Computed values

With ωB97M-V//r2SCAN+rVV10, we obtain for the reaction AlCl3(g) → AlCl2* + Cl* (dissociative adsorption; AlCl2 goes to the N atom and Cl to the Ga atom) at two top atoms that surface each other across a trough (bare Ga and bare N) on GaN(10-10) surface without adsorbates (lateral cell area of 1.32 nm²) (remark: r2SCAN+rVV10 missed its lab check on barriers) an activation barrier (from the adsorbed state) of 0.26 eV, a transition-state energy (relative to the separated reactants) of -3.28 eV and a reverse barrier (from an intermediate) of 0.17 eV.
Calculations on the etch step (*O)2SiF(OH) + HF(g) + HF(g) → (*O)SiF2(OH) + *OH + HF(g) (HF breaking the Si-O back bond, with a second HF as the proton's relay) on amorphous SiO<sub>2</sub> slab with an areal density of 4.1 OH per nm² (four-coordinate silicon site, initial bond distances 1.59 Å to fluorine and 1.59, 1.61 and 1.63 Å to oxygen, 1.45 nm² cell) with HSE06-D3(BJ)//r2SCAN+rVV10 (remark: r2SCAN+rVV10 missed its lab check on barriers; one patch of a glass that a learned potential made; one site of one small amorphous model; the reference surface relaxed to a lower form; the surface is metastable, as it has a lower form) yield an activation barrier (from the adsorbed state) of 0.98 eV, a transition-state energy (relative to the separated reactants) of -0.08 eV and a reverse barrier (from the adsorbed products) of 0.78 eV.
With HSE06-D3(BJ)//r2SCAN+rVV10, we obtain for the reaction O-H* + SiMe3(NHSiMe3) → O-SiMe3* + SiMe3(NH2) (SiMe3(NHSiMe3) = hexamethyldisilazane) on amorphous HfO<sub>2</sub> with 6.7 OH per 100 Å² of surface (slab cell with a surface area of 1.19 nm²) (remark: r2SCAN+rVV10 missed its lab check on barriers; a lower path may exist; one patch of a glass that a learned potential made) an activation barrier (from the adsorbed state) of 1.05 eV and a transition-state energy (relative to the separated reactants) of -0.27 eV.
With HSE06-D3(BJ)//r2SCAN+rVV10 with a ωB97M-V cluster correction, we obtain for the reaction Br* + H* → HBr(g) (recombinative desorption) at two neighbouring atoms of a step's edge (Ge-Br and Ge-H) on otherwise H-covered Si(001)-(2×1) with SB steps (nonrebonded) (lateral cell area of 4.73 nm²) (remark: r2SCAN+rVV10 missed its lab check on barriers; a spin crossing wasn't calculated; a state with two lone dangling bonds may have a lower, spin-polarized form; the saddle may be that of another motion) an activation barrier of 2.62 eV and a reverse barrier (from the adsorbed products) of 0.03 eV.
With optB88-vdW//r2SCAN+rVV10, we obtain for the reaction GeCl4 → GeCl3* + Cl* on Si(100)-(2×1) with H-Si-Si-H surface dimers (one H per dimer atom) (slab cell with a surface area of 1.18 nm²) (remark: r2SCAN+rVV10 missed its lab check on barriers) an activation barrier (from the adsorbed state) of 2.05 eV and a transition-state energy (relative to the separated reactants) of 1.60 eV.
Calculations on the reaction [C6H6N]* + Mo(C6H6)2 → [C6H6N]Mo(C6H6)* + C6H6 at a full inhibitor layer of aniline (bound by aniline → C6H6N* + ½ H2; 4.5 per nm²), less one molecule per cell, on clean TiN (100) facet (slab cell with a surface area of 1.78 nm²) with r2SCAN+rVV10 (remark: not checked against measurements; an unconfirmed saddle; other bonds change too) yield an activation barrier (from the adsorbed state) of 2.06 eV.
With HSE06-D3(BJ)//r2SCAN+rVV10, we obtain for the ligand transfer F* + SiHCl(CH3)2 → Cl* + SiHF(CH3)2, which hands Cl to a top Zr atom (originally bonded to 5 F and 3 O) on m-ZrO<sub>2</sub>(-111) fluorinated to 18.0 F per nm² (A = 1.33 nm² per surface cell) (remark: r2SCAN+rVV10 missed its lab check on barriers; a lower path may exist; the starting site has a lower form; the surface is metastable, as it has a lower form) an activation barrier (from the adsorbed state) of 1.63 eV, a transition-state energy (relative to the separated reactants) of 0.85 eV and a reverse barrier (from the adsorbed products) of 0.59 eV.
Calculations on the reaction N-H* + WCl5 → N-WCl4* + HCl (first ligand exchange) on β-Si<sub>3</sub>N<sub>4</sub>(0001), surface coverage 6.0 NH<sub>2</sub> nm⁻² and 6.0 NH nm⁻² (lateral cell area of 1.50 nm²) with r2SCAN+rVV10 (remark: this method missed its lab check on barriers; a lower path may exist) yield an activation barrier (from an intermediate) of 0.53 eV, a transition-state energy (relative to the separated reactants) of -1.06 eV and a reverse barrier (from an intermediate) of 0.31 eV.
With ωB97M-V//r2SCAN+rVV10 with a CCSD(T) cluster correction, we obtain for the reaction CH3* + H* → CH4(g) (recombinative desorption) at two neighbouring atoms of a step's edge (Si-CH3 and Si-H) on otherwise H-terminated 4H-SiC(000-1) with bilayer steps (lateral cell area of 2.62 nm²) (remark: r2SCAN+rVV10 missed its lab check on barriers; a spin crossing wasn't calculated; a state with two lone dangling bonds may have a lower, spin-polarized form) an activation barrier of 3.87 eV.
Calculations on the reaction GeH4(g) + Cl* → H* + GeH3Cl(g) (exchange with a surface group; the two bonds swap partners) at a surface Si atom on Cl-covered Si(001)-2×1, with one P atom just under the site (2.36 nm² cell) with r2SCAN+rVV10 (remark: not checked against measurements; a lower path may exist) yield an activation barrier (from the adsorbed state) of 1.55 eV, a transition-state energy (relative to the separated reactants) of 1.41 eV and a reverse barrier (from the adsorbed products) of 1.03 eV.
Calculations on the reaction N-H* + HfCp(NMe2)3 → N-Hf(NMe2)3* + CpH (HfCp(NMe2)3 = (cyclopentadienyl)tris(dimethylamido)hafnium) on (3 NH<sub>2</sub> + 1 NH<sub>3</sub>) per 4 top Al atoms on AlN(0001) (slab cell with a surface area of 1.00 nm²) with optB88-vdW//r2SCAN+rVV10 (remark: r2SCAN+rVV10 missed its lab check on barriers; a lower path may exist; the polar slab has an unscreened field) yield an activation barrier (from the adsorbed state) of 3.16 eV and a transition-state energy (relative to the separated reactants) of 2.17 eV.
Calculations on the etch step *TiF2 + *O + HF(g) + H2O(g) → *TiF2-F + *O-H + H2O(g) (HF splitting its H-F bond over TiF2 and O, with H2O as the proton's relay) on fluorinated anatase TiO2(101), with 5.2 terminal F and 5.2 bridging F per nm² (A = 1.16 nm² per surface cell) with RPBE//r2SCAN+rVV10 (remark: not checked against measurements; a higher saddle may lie on the way; the saddle covers only a later part of the step) yield an activation barrier (from the adsorbed state) of 1.17 eV, a transition-state energy (relative to the separated reactants) of 1.19 eV and an overall barrier (largest rise from any state to a later one, desorption included) of 1.29 eV.
With optB88-vdW//r2SCAN+rVV10, we obtain for the reaction GaCl3 → GaCl2* + Cl* on amorphous Al<sub>2</sub>O<sub>3</sub> with 7.2 OH per 100 Å² of surface (slab cell with a surface area of 1.11 nm²) (remark: r2SCAN+rVV10 missed its lab check on barriers; a higher saddle may lie on the way; includes a surface proton's move; one patch of a glass that a learned potential made; other bonds change too; the slab has a lower form) an activation barrier (from the adsorbed state) of 0.39 eV.
With ωB97M-V//r2SCAN+rVV10, we obtain for the reaction OH* + aniline → NHPh* + H2O on (0001)-oriented hexagonal La<sub>2</sub>O<sub>3</sub> with a hydroxyl-terminated surface carrying 10.0 OH sites per nm² (slab cell with a surface area of 1.20 nm²) (remark: r2SCAN+rVV10 missed its lab check on barriers; includes a rearrangement of the surface; the slab has a lower form; the surface has many forms, and lower ones may exist) an activation barrier (from the adsorbed state) of 0.52 eV.
With r2SCAN+rVV10, we obtain for the etch step CH3Cl(g) → CH3 (on 3 Mo) + Cl (on 3 Mo) (CH3Cl breaking its C-Cl bond) on bare Mo(110) (1.12 nm² cell) (remark: not checked against measurements; its electronic state is in doubt) an activation barrier (from the adsorbed state) of 0.23 eV, a transition-state energy (relative to the separated reactants) of -0.59 eV and a reverse barrier of 3.02 eV.
With rev-vdW-DF2//r2SCAN+rVV10, we obtain for the reaction aniline → NHPh* + H* (by N-H scission) on clean Pt(111) surface (slab cell with a surface area of 1.07 nm²) (remark: r2SCAN+rVV10 missed its lab check on barriers; its electronic state is in doubt) an activation barrier (from the adsorbed state) of 1.06 eV and a transition-state energy (relative to the separated reactants) of -1.11 eV.
Calculations on the reaction H* + H* → H2(g) (recombinative desorption) at the two atoms of one dimer (Si-H and Si-H) on H-terminated Si<sub>0.75</sub>Ge<sub>0.25</sub>(001)-(2×1), pseudomorphically strained to Si (−1.0%) (lateral cell area of 2.36 nm²) with HSE06-D3(BJ)//r2SCAN+rVV10 (remark: r2SCAN+rVV10 missed its lab check on barriers; one random arrangement of the alloy) yield an activation barrier of 2.64 eV and a reverse barrier (from the adsorbed products) of 0.56 eV.